1. Si3Te4 (R-3m): rVV10 formation energy per atom 0.14 eV/atom
2. FrNa4Br5 (Immm): PET-MAD-S 1.6 (machine-learned potential) formation energy per atom -1.84 eV/atom
3. MgAl2HfO6 (R3): DD-r²SCANH+SOC calculated band gap 8.41 eV
4. WC-type niobium nitride, under +1.2% shear between [11-20] and [0001]: r2SCAN calculated band gap 0.00 eV [expt.: unstrained NbN (phase not stated): band gap = 0 eV (a metal, no gap)]
5. CdSiBi2 (I-42d), uniaxial [100] strain of +2%: LDA (remark: without LO-TO splitting) highest phonon wavenumber at q = 0 (without LO–TO splitting) 302 cm^-1
6. BeHgZn3S3Te2 (Cm): HSE06 lowest zone-center optical phonon frequency (negative if imaginary) 30.61 cm^-1
7. Ti2LiSb3 (P-4m2), lattice parameters set to Ti2ZnSb3 values: PBEsol resistivity ρ at 300 K 81.9 μΩ cm
8. digallium pentatelluride (Cmc2_1): r²SCAN+rVV10 me* 0.30 mₑ